supported Sn_6 cluster on bare β-phase Si3N4(0001), lowest-energy geometry found, no chemical reaction with the support / rev-vdW-DF2 (remark: the same calculation in r2SCAN+rVV10 missed its lab check; the program warned about an electronic state; the surface is metastable, as it has a lower form) / energy released per atom on forming the adsorbed cluster from free gas-phase atoms (positive if exothermic): 4.42 eV